First-principles data

| Crystal | Case | Functional | Remark | Reaction energy of the ligand's uptake [eV] |
|---|---|---|---|---|
| fluorinated m-ZrO₂(1̄11) with 18.0 F/nm² | reaction Zr(CH3COO)2* + F* + CH3COOH(g) → Zr(CH3COO)3* + HF(g) at a top Zr atom (originally bonded to 6 F; already out on the surface, 6.4 Å from its lattice site), on a reconstructed surface, cell area 1.33 nm² | ωB97M-V//r2SCAN+rVV10 | not checked against measurements; includes a rearrangement of the surface; the surface has many rebuilt forms, and lower ones may exist; the surface is metastable, as it has a lower form | -0.60 |
| fluorinated rutile SnO₂(110) slab with 9.3 surface F per nm² | reaction Sn* + F* + HBr(g) → SnBr* + HF(g) at a top Sn atom (originally bonded to 5 O and 1 F), cell area 1.29 nm² | rev-vdW-DF2//r2SCAN+rVV10 | not checked against measurements; sensitive to the slab's thickness | -0.41 |